Relaxed structures from a DFT study of Cr on Si's site at the Frank partial of interstitial type in Si (Fd-3m)

They can include metastable forms and reference structures, such as a clean host or a free molecule. Learned potentials proposed many of the starting structures, and made any amorphous part.

The defect in the dipole's cell (CrSi623, charge -1, net moment 3 μB), relaxed in r2SCAN:
624
Lattice="20.0514 -20.3168 -0.0005 20.2121 20.3168 -0.0013 0 0 15.3992" pbc="T T T"
Si 25.354 -12.396 0.02
Si 18.644 -9.755 0.021
Si 14.112 -9.151 0.011
Si 20.895 -9.01 0.038
Si 14.136 -6.759 0.046
Si 30.087 4.032 -0.002
Si 30.032 6.477 0.009
Si 25.581 6.765 0.039
Si 18.805 9.023 0.036
Si 25.599 9.16 0.003
Si 21.056 9.769 0.016
Si 14.335 12.402 0.015
Si 25.372 -10.052 0.053
Si 27.657 -9.524 0.095
Si 27.656 -7.142 0.104
Si 20.923 -6.658 0.075
Si 29.92 -6.561 0.107
Si 23.202 -5.973 0.09
Si 16.37 -5.889 0.067
Si 29.944 -4.166 0.125
Si 23.251 -3.597 0.125
Si 16.387 -3.509 0.115
Si 25.537 -2.889 0.141
Si 11.804 -2.805 0.122
Si 18.666 -2.734 0.121
Si 21.053 2.747 0.119
Si 27.955 2.774 0.116
Si 23.336 3.52 0.108
Si 16.459 3.607 0.134
Si 23.344 5.901 0.061
Si 16.502 5.982 0.094
Si 9.777 6.559 0.127
Si 18.782 6.671 0.073
Si 12.042 7.142 0.113
Si 12.04 9.524 0.092
Si 14.324 10.058 0.053
Si 25.52 -0.467 0.239
Si 18.72 -0.363 0.184
Si 20.997 0.376 0.178
Si 14.171 2.898 0.163
Si 9.757 4.163 0.175
Si 27.813 0.267 0.311
Si 14.179 0.479 0.277
Si 11.917 -0.291 0.427
Cr 30.563 1.461 1.256
Si 8.293 -1.34 1.476
Si 6.005 -1.139 1.603
Si 35.721 -1.859 1.748
Si 33.596 -0.963 1.689
Si 5.937 1.122 1.66
Si 3.824 1.952 1.745
Si 37.759 1.982 1.74
Si 22.074 18.347 1.738
Si 19.702 -19.144 1.758
Si 17.554 -15.992 1.849
Si 6.394 -4.776 1.842
Si 8.51 -3.636 1.843
Si 33.097 1.326 1.791
Si 22.129 16.005 1.837
Si 19.927 19.162 1.758
Si 24.113 -16.065 1.874
Si 19.75 -15.2 1.863
Si 26.44 -13.255 1.943
Si 13.1 -13.127 1.892
Si 19.75 -12.867 1.904
Si 15.282 -12.19 1.902
Si 21.987 -12.139 1.922
Si 15.28 -9.84 1.934
Si 10.809 -9.566 1.898
Si 10.867 -7.19 1.891
Si 33.316 -4.733 1.893
Si 35.588 -4.183 1.87
Si 31.43 3.651 1.938
Si 6.358 4.736 1.9
Si 33.418 4.889 1.867
Si 28.848 7.188 1.898
Si 22.207 9.026 1.943
Si 28.907 9.571 1.891
Si 24.439 9.876 1.923
Si 17.706 12.161 1.916
Si 24.445 12.236 1.887
Si 19.942 12.887 1.897
Si 26.63 13.212 1.868
Si 13.249 13.259 1.94
Si 19.931 15.22 1.855
Si 28.74 -10.444 2.023
Si 22.016 -9.801 1.96
Si 24.294 -9.171 1.98
Si 17.507 -9 1.951
Si 30.998 -7.494 2.021
Si 24.326 -6.802 2.01
Si 17.524 -6.641 1.989
Si 26.613 -6.175 2.03
Si 12.98 -6.016 1.974
Si 19.786 -5.874 2.003
Si 12.974 -3.584 2.036
Si 19.821 -3.512 2.041
Si 15.233 -2.726 2.048
Si 24.497 2.734 2.037
Si 19.896 3.529 2.039
Si 26.766 3.58 2.02
Si 19.927 5.894 2
Si 26.738 6.016 1.964
Si 13.111 6.209 2.041
Si 22.191 6.663 1.981
Si 15.392 6.828 2.015
Si 8.693 7.494 2.037
Si 15.414 9.192 1.979
Si 17.689 9.824 1.957
Si 10.955 10.443 2.019
Si 26.674 -3.752 2.054
Si 28.971 -3.091 2.072
Si 22.11 -2.787 2.053
Si 22.144 -0.412 2.109
Si 17.578 0.426 2.116
Si 17.606 2.802 2.06
Si 10.793 3.156 2.135
Si 13.073 3.802 2.079
Si 15.311 -0.333 2.174
Si 24.414 0.341 2.151
Si 28.983 -0.602 2.274
Si 10.873 0.719 2.428
Si 8.818 -0.068 3.338
Si 31.058 0.218 3.309
Si 34.545 1.957 3.539
Si 5.027 -1.933 3.55
Si 32.527 -1.595 3.647
Si 36.718 1.186 3.636
Si 7.139 1.593 3.58
Si 20.728 -18.343 3.685
Si 2.87 -1.162 3.653
Si 36.807 -1.127 3.657
Si 2.818 1.152 3.668
Si 18.897 18.364 3.678
Si 20.826 -16 3.783
Si 23.044 -15.264 3.801
Si 16.49 -15.213 3.792
Si 16.433 -12.89 3.823
Si 23.075 -12.949 3.843
Si 18.646 -12.088 3.835
Si 11.954 -10.209 3.83
Si 9.715 -6.538 3.806
Si 5.187 -4.223 3.757
Si 9.736 -4.149 3.791
Si 32.248 -3.882 3.825
Si 7.442 3.877 3.821
Si 30.037 4.169 3.789
Si 34.542 4.249 3.795
Si 30.002 6.56 3.813
Si 32.119 7.748 3.817
Si 25.598 9.162 3.849
Si 27.755 10.233 3.816
Si 21.058 12.111 3.824
Si 27.802 12.6 3.796
Si 23.274 12.913 3.808
Si 16.611 12.977 3.831
Si 23.229 15.237 3.767
Si 16.628 15.298 3.783
Si 18.85 16.02 3.774
Si 25.356 -12.393 3.868
Si 25.375 -10.048 3.902
Si 18.652 -9.747 3.872
Si 27.659 -9.518 3.942
Si 14.114 -9.143 3.862
Si 20.902 -9.002 3.888
Si 14.136 -6.754 3.897
Si 20.931 -6.651 3.923
Si 23.212 -5.964 3.938
Si 16.371 -5.886 3.917
Si 27.956 2.822 3.948
Si 23.343 5.903 3.909
Si 16.502 5.982 3.943
Si 18.782 6.671 3.922
Si 25.578 6.768 3.884
Si 18.806 9.023 3.884
Si 12.04 9.525 3.942
Si 21.056 9.769 3.864
Si 14.325 10.057 3.902
Si 14.337 12.401 3.864
Si 27.658 -7.134 3.952
Si 29.918 -6.546 3.954
Si 29.936 -4.143 3.985
Si 23.263 -3.588 3.97
Si 16.388 -3.508 3.965
Si 25.556 -2.881 3.989
Si 11.803 -2.805 3.971
Si 18.667 -2.732 3.97
Si 18.721 -0.362 4.032
Si 20.999 0.377 4.024
Si 21.053 2.748 3.966
Si 14.171 2.898 4.013
Si 23.335 3.523 3.952
Si 16.459 3.607 3.982
Si 9.756 4.162 4.025
Si 9.777 6.559 3.977
Si 12.042 7.143 3.962
Si 25.592 -0.465 4.08
Si 14.176 0.479 4.126
Si 27.883 0.306 4.181
Si 11.914 -0.291 4.277
Si 8.292 -1.339 5.327
Si 31.461 1.414 5.353
Si 6.004 -1.141 5.453
Si 5.934 1.121 5.51
Si 33.732 1.179 5.523
Si 19.699 -19.143 5.6
Si 35.848 -1.938 5.601
Si 33.749 -1.087 5.552
Si 3.822 1.952 5.595
Si 37.757 1.987 5.577
Si 22.068 18.348 5.584
Si 19.917 19.161 5.601
Si 24.113 -16.065 5.723
Si 17.569 -15.988 5.708
Si 19.761 -15.201 5.718
Si 13.083 -13.176 5.737
Si 10.864 -7.184 5.744
Si 6.395 -4.776 5.691
Si 33.337 -4.733 5.749
Si 35.629 -4.239 5.722
Si 8.51 -3.635 5.694
Si 31.215 3.694 5.723
Si 6.358 4.736 5.749
Si 33.324 4.82 5.711
Si 28.844 7.207 5.746
Si 28.901 9.585 5.744
Si 24.445 12.236 5.736
Si 19.944 12.885 5.745
Si 26.63 13.212 5.718
Si 19.933 15.217 5.702
Si 22.13 16.005 5.686
Si 26.44 -13.254 5.792
Si 19.753 -12.868 5.755
Si 15.265 -12.209 5.751
Si 21.988 -12.143 5.772
Si 15.272 -9.853 5.783
Si 22.012 -9.807 5.81
Si 10.806 -9.558 5.753
Si 24.288 -9.181 5.83
Si 17.503 -9.005 5.8
Si 17.523 -6.644 5.837
Si 12.979 -6.014 5.825
Si 19.926 5.894 5.849
Si 26.734 6.032 5.815
Si 22.191 6.664 5.83
Si 22.208 9.027 5.792
Si 15.415 9.191 5.829
Si 17.69 9.826 5.804
Si 24.44 9.876 5.772
Si 17.706 12.164 5.76
Si 13.255 13.258 5.79
Si 28.741 -10.44 5.871
Si 31.001 -7.487 5.867
Si 24.312 -6.817 5.861
Si 26.593 -6.201 5.881
Si 19.787 -5.875 5.851
Si 26.634 -3.794 5.91
Si 12.973 -3.582 5.886
Si 19.823 -3.512 5.888
Si 22.114 -2.785 5.898
Si 15.232 -2.726 5.897
Si 22.156 -0.41 5.945
Si 24.496 2.741 5.879
Si 17.606 2.802 5.909
Si 19.896 3.53 5.887
Si 26.757 3.599 5.861
Si 13.073 3.801 5.928
Si 13.111 6.208 5.89
Si 15.393 6.827 5.865
Si 8.693 7.496 5.886
Si 10.956 10.448 5.867
Si 28.911 -3.147 5.95
Si 15.309 -0.333 6.023
Si 24.435 0.346 5.979
Si 17.576 0.426 5.963
Si 10.792 3.155 5.984
Si 28.839 -0.708 6.216
Si 10.868 0.719 6.279
Si 30.874 0.077 7.147
Si 8.811 -0.066 7.191
Si 5.024 -1.935 7.4
Si 7.127 1.592 7.435
Si 20.723 -18.345 7.536
Si 32.541 -1.58 7.457
Si 2.867 -1.164 7.501
Si 36.84 -1.136 7.529
Si 2.813 1.151 7.518
Si 36.817 1.179 7.527
Si 34.676 1.962 7.473
Si 18.923 18.356 7.542
Si 20.83 -16.003 7.637
Si 16.471 -15.211 7.633
Si 5.189 -4.227 7.609
Si 9.734 -4.147 7.644
Si 34.517 4.253 7.628
Si 23.231 15.235 7.617
Si 16.646 15.275 7.649
Si 18.862 16.012 7.628
Si 23.047 -15.267 7.654
Si 23.075 -12.952 7.694
Si 16.429 -12.89 7.671
Si 25.355 -12.396 7.719
Si 18.643 -12.091 7.684
Si 11.954 -10.216 7.677
Si 18.648 -9.75 7.722
Si 14.111 -9.147 7.71
Si 20.897 -9.007 7.738
Si 14.135 -6.756 7.746
Si 9.714 -6.535 7.659
Si 32.252 -3.87 7.664
Si 7.44 3.876 7.671
Si 29.961 4.18 7.652
Si 29.988 6.565 7.666
Si 25.575 6.773 7.737
Si 32.114 7.739 7.66
Si 18.807 9.024 7.732
Si 25.595 9.166 7.702
Si 21.059 9.767 7.715
Si 27.752 10.239 7.672
Si 21.059 12.11 7.674
Si 14.34 12.398 7.715
Si 27.8 12.604 7.65
Si 23.276 12.911 7.659
Si 16.619 12.96 7.689
Si 25.372 -10.052 7.752
Si 27.658 -9.523 7.793
Si 27.656 -7.142 7.803
Si 20.924 -6.656 7.773
Si 29.92 -6.559 7.808
Si 23.203 -5.972 7.788
Si 16.37 -5.888 7.766
Si 29.939 -4.163 7.842
Si 23.248 -3.596 7.822
Si 16.387 -3.509 7.813
Si 25.534 -2.891 7.843
Si 11.802 -2.804 7.822
Si 18.666 -2.733 7.817
Si 21.051 2.749 7.814
Si 27.906 2.816 7.804
Si 23.332 3.523 7.8
Si 16.461 3.606 7.832
Si 23.341 5.904 7.759
Si 16.503 5.982 7.793
Si 9.775 6.558 7.826
Si 18.784 6.671 7.771
Si 12.041 7.141 7.81
Si 12.04 9.523 7.788
Si 14.325 10.055 7.752
Si 25.528 -0.47 7.946
Si 18.722 -0.362 7.876
Si 21.001 0.377 7.863
Si 14.172 2.898 7.863
Si 9.755 4.161 7.874
Si 14.176 0.479 7.975
Si 11.914 -0.291 8.126
Si 27.787 0.297 8.065
Si 31.383 1.359 9.129
Si 8.285 -1.34 9.178
Si 5.996 -1.141 9.305
Si 33.663 1.157 9.347
Si 33.727 -1.106 9.394
Si 5.918 1.121 9.366
Si 22.08 18.346 9.441
Si 19.732 -19.145 9.475
Si 6.394 -4.78 9.548
Si 8.508 -3.636 9.546
Si 35.835 -1.94 9.451
Si 3.8 1.948 9.457
Si 37.802 1.988 9.469
Si 31.192 3.648 9.54
Si 22.136 16.003 9.538
Si 19.934 19.159 9.464
Si 24.113 -16.07 9.576
Si 17.559 -15.987 9.552
Si 19.754 -15.201 9.565
Si 26.437 -13.258 9.643
Si 13.072 -13.193 9.58
Si 19.75 -12.87 9.605
Si 15.255 -12.219 9.598
Si 21.985 -12.146 9.622
Si 15.266 -9.861 9.632
Si 10.806 -9.563 9.601
Si 17.496 -9.012 9.649
Si 10.865 -7.188 9.594
Si 33.33 -4.732 9.593
Si 35.625 -4.243 9.569
Si 6.358 4.733 9.6
Si 33.301 4.797 9.552
Si 28.837 7.208 9.6
Si 22.209 9.027 9.645
Si 28.899 9.583 9.598
Si 24.441 9.875 9.628
Si 17.711 12.155 9.617
Si 24.445 12.236 9.591
Si 19.947 12.882 9.597
Si 26.633 13.206 9.577
Si 13.253 13.258 9.637
Si 19.94 15.214 9.557
Si 28.739 -10.447 9.721
Si 22.007 -9.811 9.66
Si 24.283 -9.187 9.679
Si 31.002 -7.503 9.717
Si 24.305 -6.825 9.71
Si 17.517 -6.65 9.687
Si 26.585 -6.212 9.73
Si 12.979 -6.016 9.675
Si 19.779 -5.881 9.701
Si 12.974 -3.584 9.736
Si 19.813 -3.517 9.739
Si 22.099 -2.792 9.749
Si 15.233 -2.727 9.746
Si 24.476 2.736 9.736
Si 19.9 3.531 9.739
Si 26.733 3.593 9.72
Si 19.928 5.896 9.701
Si 26.728 6.028 9.667
Si 13.111 6.208 9.74
Si 22.194 6.663 9.684
Si 15.393 6.826 9.715
Si 8.691 7.491 9.736
Si 15.416 9.189 9.679
Si 17.692 9.819 9.656
Si 10.956 10.437 9.716
Si 26.621 -3.807 9.757
Si 28.898 -3.166 9.796
Si 22.122 -0.415 9.8
Si 24.384 0.34 9.84
Si 17.579 0.426 9.811
Si 17.609 2.802 9.76
Si 10.793 3.155 9.834
Si 13.073 3.801 9.778
Si 15.311 -0.333 9.87
Si 28.81 -0.729 10.055
Si 10.872 0.718 10.127
Si 8.816 -0.066 11.036
Si 30.848 0.075 10.969
Si 5.022 -1.932 11.256
Si 32.518 -1.581 11.305
Si 7.136 1.593 11.277
Si 34.607 1.945 11.314
Si 20.702 -18.348 11.428
Si 2.865 -1.163 11.362
Si 36.829 -1.136 11.377
Si 2.799 1.151 11.393
Si 36.765 1.178 11.374
Si 18.915 18.359 11.392
Si 20.824 -16.005 11.486
Si 23.042 -15.27 11.502
Si 16.46 -15.22 11.479
Si 23.071 -12.956 11.544
Si 16.42 -12.898 11.518
Si 18.635 -12.097 11.533
Si 11.953 -10.224 11.525
Si 9.716 -6.54 11.51
Si 5.186 -4.223 11.461
Si 9.736 -4.151 11.493
Si 32.243 -3.873 11.511
Si 7.441 3.877 11.521
Si 29.966 4.152 11.487
Si 34.503 4.241 11.467
Si 29.995 6.541 11.508
Si 32.113 7.73 11.506
Si 27.763 10.218 11.538
Si 21.058 12.11 11.528
Si 27.807 12.59 11.51
Si 23.274 12.913 11.512
Si 16.618 12.961 11.538
Si 23.228 15.237 11.473
Si 16.645 15.275 11.496
Si 18.86 16.014 11.476
Si 25.352 -12.4 11.569
Si 25.368 -10.057 11.602
Si 18.642 -9.756 11.571
Si 27.654 -9.53 11.642
Si 14.109 -9.151 11.56
Si 20.892 -9.013 11.587
Si 14.135 -6.76 11.596
Si 20.917 -6.662 11.622
Si 23.195 -5.981 11.638
Si 16.368 -5.89 11.617
Si 27.905 2.795 11.645
Si 23.345 5.903 11.614
Si 16.503 5.982 11.644
Si 18.783 6.672 11.624
Si 25.582 6.766 11.596
Si 18.806 9.024 11.587
Si 25.6 9.159 11.558
Si 12.04 9.522 11.641
Si 21.057 9.768 11.567
Si 14.326 10.054 11.6
Si 14.34 12.396 11.562
Si 27.649 -7.151 11.652
Si 29.917 -6.577 11.652
Si 29.931 -4.188 11.68
Si 23.236 -3.605 11.671
Si 16.386 -3.511 11.665
Si 25.519 -2.908 11.691
Si 11.804 -2.805 11.671
Si 18.664 -2.735 11.67
Si 18.714 -0.363 11.73
Si 20.987 0.377 11.722
Si 21.052 2.749 11.671
Si 14.172 2.898 11.712
Si 23.335 3.523 11.662
Si 16.461 3.606 11.682
Si 9.756 4.161 11.725
Si 9.776 6.558 11.677
Si 12.042 7.14 11.661
Si 25.495 -0.487 11.786
Si 14.18 0.479 11.825
Si 27.742 0.268 11.89
Si 11.917 -0.291 11.975
Si 8.294 -1.339 13.025
Si 31.321 1.297 12.979
Si 6.006 -1.14 13.154
Si 33.714 -1.102 13.241
Si 5.94 1.122 13.212
Si 33.608 1.16 13.221
Si 19.647 -19.143 13.349
Si 35.823 -1.935 13.299
Si 3.829 1.952 13.301
Si 22.062 18.351 13.296
Si 19.909 19.162 13.322
Si 24.113 -16.065 13.425
Si 17.549 -15.996 13.396
Si 19.747 -15.209 13.412
Si 13.069 -13.202 13.427
Si 15.252 -12.223 13.446
Si 10.867 -7.194 13.444
Si 6.395 -4.775 13.394
Si 33.335 -4.738 13.432
Si 35.624 -4.238 13.413
Si 8.511 -3.635 13.394
Si 37.684 1.978 13.358
Si 31.203 3.601 13.37
Si 6.358 4.736 13.45
Si 33.298 4.788 13.396
Si 24.445 12.236 13.439
Si 19.942 12.887 13.449
Si 26.629 13.213 13.421
Si 19.929 15.22 13.411
Si 22.125 16.007 13.391
Si 26.439 -13.255 13.493
Si 19.741 -12.877 13.454
Si 21.977 -12.153 13.472
Si 15.266 -9.864 13.481
Si 22 -9.819 13.509
Si 10.809 -9.571 13.451
Si 24.274 -9.199 13.529
Si 17.496 -9.013 13.499
Si 17.518 -6.65 13.538
Si 12.979 -6.018 13.525
Si 26.746 6.014 13.524
Si 22.191 6.663 13.534
Si 28.876 7.149 13.475
Si 22.208 9.026 13.495
Si 15.414 9.192 13.53
Si 28.917 9.544 13.465
Si 17.688 9.827 13.51
Si 24.439 9.875 13.476
Si 17.704 12.166 13.473
Si 13.254 13.255 13.483
Si 28.74 -10.444 13.572
Si 31.002 -7.498 13.569
Si 24.292 -6.84 13.56
Si 26.568 -6.234 13.58
Si 19.781 -5.881 13.552
Si 26.592 -3.841 13.605
Si 12.974 -3.585 13.586
Si 19.816 -3.517 13.591
Si 28.859 -3.225 13.622
Si 22.104 -2.79 13.603
Si 15.232 -2.727 13.597
Si 24.497 2.732 13.593
Si 17.606 2.801 13.611
Si 19.896 3.529 13.591
Si 26.771 3.58 13.576
Si 13.074 3.801 13.628
Si 19.927 5.893 13.551
Si 13.111 6.208 13.59
Si 15.393 6.828 13.565
Si 8.693 7.494 13.586
Si 10.956 10.44 13.568
Si 22.124 -0.414 13.652
Si 15.31 -0.333 13.723
Si 24.388 0.339 13.694
Si 17.578 0.426 13.666
Si 10.794 3.155 13.684
Si 28.75 -0.82 13.818
Si 10.876 0.719 13.977
Si 30.738 -0.085 14.752
Si 8.821 -0.068 14.887
Si 5.028 -1.933 15.1
Si 32.497 -1.598 15.138
Si 7.143 1.594 15.131
Si 20.728 -18.344 15.243
Si 2.872 -1.162 15.204
Si 36.792 -1.126 15.238
Si 2.818 1.151 15.221
Si 20.823 -16.002 15.334
Si 16.465 -15.227 15.324
Si 5.187 -4.223 15.308
Si 9.737 -4.15 15.341
Si 36.606 1.183 15.279
Si 34.387 1.93 15.277
Si 34.508 4.235 15.307
Si 27.803 12.599 15.348
Si 23.228 15.237 15.318
Si 18.844 16.023 15.33
Si 18.886 18.369 15.251
Si 23.042 -15.266 15.352
Si 23.073 -12.951 15.393
Si 16.417 -12.901 15.367
Si 18.633 -12.098 15.382
Si 11.955 -10.226 15.376
Si 9.715 -6.539 15.356
Si 32.26 -3.885 15.35
Si 7.443 3.878 15.371
Si 32.122 7.723 15.362
Si 27.755 10.231 15.371
Si 21.057 12.111 15.376
Si 23.273 12.914 15.359
Si 16.609 12.979 15.396
Si 16.623 15.3 15.36
